Simulation summary

## ordered Ca<sub>0.75</sub>Sr<sub>0.25</sub>O in Cmmm, no. 65
r2SCAN results
hole conductivity effective mass (directional harmonic mean): 0.887 m_e

## Y6C2NO3 in C2/m
HSE06 results
near-Fermi-level density of states (DOS, window half-width ≈ 0.4 eV): 0.122 states/eV per atom
ΔH<sub>mix</sub> relative to Y<sub>2</sub>NO (R-3m) and Y<sub>2</sub>CO (R-3m): -34.75 meV per atom

## Ir<sub>2</sub>Si in Fm-3m, no. 225
PET-OMAD-S (machine-learned potential) results
longitudinal sound velocity v<sub>l</sub> (polycrystalline): 4.821 km/s
v<sub>t</sub> (polycrystal): 2.153 km/s
Debye temperature from elastic constants: 296.2 K

## Pd4AuCu in P4/mmm
EAM (force field) results
shear modulus (VRH average): 42.14 GPa
E<sub>VRH</sub>: 116.9 GPa
single-crystal elastic constant C11: 242.4 GPa
single-crystal elastic constant C12: 121.8 GPa
single-crystal elastic constant C13: 158.8 GPa
single-crystal elastic constant C33: 194.1 GPa

## ZnSeO4 in I41/a, on the lattice of ZnMoO4
r²SCAN+rVV10 results
computed band gap: 2.2 eV

## ScCdInO<sub>4</sub> in R3m, no. 160
PBEsol results
cell volume per atom: 14 Å³/atom

## NiSnO2 in P63/mmc
PET-OMat-S (machine-learned potential) results
remark: not the ground state
shear modulus (VRH average): 61.91 GPa
E<sub>VRH</sub>: 158.4 GPa
single-crystal elastic constant C11: 174.3 GPa
single-crystal elastic constant C12: 82.71 GPa
single-crystal elastic constant C13: 53.98 GPa
single-crystal elastic constant C33: 389.4 GPa

## CsNaMoCl<sub>6</sub> in P312, no. 149
AM05 results
magnetization M: 0.2 Bohr magnetons per atom

## ordered Ti<sub>2</sub>Si<sub>0.5</sub>Sn<sub>0.5</sub> in C2/m, no. 12
PBEsol results
near-Fermi-level density of states (DOS, window half-width ≈ 0.2 eV): 0.801 states/eV per atom
shear modulus (VRH average): 55.58 GPa
E<sub>VRH</sub>: 146.5 GPa
unscreened plasma energy averaged over polarisation directions: 2.836 eV
bulk resistivity × MFP, directional mean: 17.35 10⁻¹⁶ Ω m²
Poisson's ratio ν<sub>H</sub> in the Hill approximation: 0.318

## Sr<sub>4</sub>Sb<sub>2</sub>O in I4mm, no. 107
PBEsol+D3 results
remark: doubtful
Debye temperature from elastic constants: 266.2 K

## AcLuSe3 in Cmcm
HSE06 results
lowest zone-center optical phonon frequency (negative if imaginary): 47.37 cm^-1

## LuZrTaO<sub>6</sub> in P4<sub>2</sub>nm, no. 102
r2SCAN results
computed band gap: 3.9 eV

## Ag4CuNCl2 in Immm
PBEsol results
formation energy from the elements: 0.1 eV/atom

## AgZn<sub>2</sub>AlO<sub>4</sub> in I-42m, no. 121
SevenNet-0 (machine-learned potential) results
single-crystal elastic constant C44: 43.33 GPa
Poisson's ratio ν<sub>H</sub> in the Hill approximation: 0.377
longitudinal sound velocity v<sub>l</sub> (polycrystalline): 5.498 km/s
v<sub>t</sub> (polycrystal): 2.446 km/s
Debye temperature from elastic constants: 351.9 K

## L12 PtPd<sub>3</sub>, -3% biaxial strain in the (001) plane
HSE06 results
computed band gap: 0.0 eV

## TiV<sub>5</sub>W<sub>2</sub> in I4/mmm, no. 139
LDA results
computed band gap: 0.0 eV